initially bare amorphous InGaZnO4, after adsorbing 12.0 HF per nm², 1.16 nm² cell by r2SCAN+rVV10 (remark: a rebuilt layer, which a real surface needn't reach; from a provisional projection; one patch of a glass that a learned potential made) → mean ICOHP of the intact back bonds to Ga, In, Zn before the modification (surface O bonded to 1 H of the added atoms) -4.61 eV, mean ICOHP of the intact back bonds to Ga, In, Zn after the modification (surface O bonded to 1 H of the added atoms) -3.47 eV